Calculated properties

[r2SCAN + SOC] Cs3MoReO8 (R3m): spin splitting ΔEVB = 12 meV, conduction-electron spin splitting = 22 meV, conduction-band spin-splitting coefficient α = 0.14 eV Å
[r2SCAN] Zr₂Pd₃Al (#194): net magnetization = 0.22 μB/atom
[r2SCAN+rVV10] NaMg₂InSe₄ (#121): hole effective mass mh* in the (001) plane = 2.0 m_e, hole effective mass along c = 1.5 m_e
[r2SCAN shifted to the HSE06 gap] In₃(PO₄)₂ (#220): long-wavelength refractive index = 1.90, electronic contribution to the dielectric constant = 3.60, refractive index at 589 nm = 1.95, νd = 25, direct optical absorption onset E_onset at 1 μm⁻¹ = 4.48 eV, theoretical absorption onset energy minus bandgap = 0.00 eV
[r2SCAN + SOC] Sc2Co3Zn (P63/mmc): spin magnetization μ₀M = 0.49 T
[r2SCAN] YCu₂B₂C (#139): interband contribution to ε2 at 3 eV = 13, interband contribution to ε2 at 5 eV = 6.8
[r2SCAN] Sc₄In₃Ge (#25): scandium 3d occupation number per atom = 1.8, centroid of the occupied Sc 3d PDOS (EF = 0) = -1.36 eV, indium 5s occupation number per atom = 1.2, centroid of the occupied In 5s PDOS (EF = 0) = -5.72 eV, indium 5p occupation number per atom = 2.5, centroid of the occupied In 5p PDOS (EF = 0) = -2.22 eV
[r2SCAN] ScMgPt5Si2 (P4/mmm): real permittivity ε′ at 633 nm = -15, imaginary part of the dielectric constant at a wavelength of 633 nm = 28
[r2SCAN] Na₃Li₂ReO₆ (#12): energy above hull (E_hull) = 11 meV atom⁻¹, E_coh per atom = 4.58 eV atom⁻¹, density = 4.88 g/cm^3, DFT+SOC formation energy = -1.989 eV atom⁻¹
[r2SCAN] Cs₂PaU₃O₁₂ (#166): uranium 6d occupation number per atom = 1.6, centroid of the occupied U 6d PDOS (EF = 0) = -4.96 eV, uranium 5f occupation number per atom = 2.5, centroid of the occupied U 5f PDOS (EF = 0) = -3.39 eV, oxygen 2p occupation number per atom = 4.6, centroid of the occupied O 2p PDOS (EF = 0) = -3.87 eV
[r2SCAN+U] CuFeP2O7 (P1): elastic stiffness constant C44 = 69.3 GPa, elastic stiffness constant C55 = 51.1 GPa, elastic stiffness constant C66 = 66.7 GPa, elastic stiffness constant C14 = -6.9 GPa, elastic stiffness constant C15 = 15.5 GPa, elastic stiffness constant C16 = 18.5 GPa
[r2SCAN] Na₂NpTaN₄ (#10): principal component of the electric field gradient at the tantalum site = -30.2 ×10²¹ V/m², asymmetry parameter of the electric field gradient at Ta = 0.61, absolute value of the nuclear quadrupole coupling constant of tantalum = 2315 MHz, Ta NQR frequency ν_NQR (highest line) = 477 MHz